DFT results

formula	space group	case	theory	remark	surface energy per unit area [J/m²]
orthorhombic MoTa	Cmmm	(010) facet, 14.0-Å-thick slab	PBE	-	2.5
hexagonal AgNi	P-6m2	(11-20) facet, 9.6-Å-thick slab	PBE	-	1.0
MoSiC2	P3m1	(11-20) surface, 7.8 Å film	vdW-DF	doubtful: it includes the strain energy of another functional's geometry	2.0
hexagonal Pb2W	P6222	(0001) facet, 5.1-Å-thick slab	LDA	doubtful: it includes the strain energy of another functional's geometry	0.7
monoclinic Na3Pb2	C2/m	(110) facet, 10.1-Å-thick slab	LDA	-	0.2
zinc-blende CdS	F-43m	(110) surface, 18.8 Å film	PBE	-	0.4
CeS	Fm-3m	(110) surface, 16.1 Å film	r²SCAN	-	1.3
trigonal Au2Cu	P-3m1	(0001) facet, 19.9-Å-thick slab	PET-OMat-S (machine-learned potential)	-	0.6